{"formula": "Na2CdO2", "sg": "Pbcn", "xc": "DFT-r2SCAN", "formation enthalpy [eV atom⁻¹]": -1.34}
{"formula": "ScCo2Si2", "sg": "I4/mmm", "xc": "DFT-PBEsol", "electrical resistivity of a square nanowire 8 nm wide at 300 K [uOhm cm]": 20.2}